Simulation summary

high-temperature clinoenstatite (magnesium metasilicate) (C2/c) (+1% biaxial strain in the (010) plane, other dimensions held) was studied in PET-OMat-S (machine-learned potential), where its strain-induced change in total energy equals 1.749 meV atom⁻¹ and its average in-plane stress (σ_xx + σ_yy)/2 (tensile > 0) equals 2.584 GPa. Bi3 Ga2 In2 Sb1 (Pm) was studied in PBE (remark: doubtful: it includes the strain energy of another functional's geometry), where its E_form equals 0.04 eV per atom.